Mo transport along the (10-12)/[1-210] symmetric tilt grain boundary in hexagonal close-packed Ru; RPBE (remark: the same calculation in r2SCAN missed its lab check); ΔE_sub of Mo relative to the most stable Mo state there 0.00 eV; E(Mo_Ru + V_Ru pair) − E(most stable Mo state there) 1.55 eV
interfacial diffusion of Mo along the N-terminated Rh(111)–TiN(111) coincidence boundary, matched at 16:13 surface cells, rotated by 13.9°, TiN strained by -0.4% and -0.4%; DFT (PBEsol) (remark: the same calculation in r2SCAN missed its lab check; an idealized interface); ΔE_sub of Mo relative to the most stable Mo state there 0.00 eV; E(Mo_Rh + V_Rh pair) − E(most stable Mo state there) 0.69 eV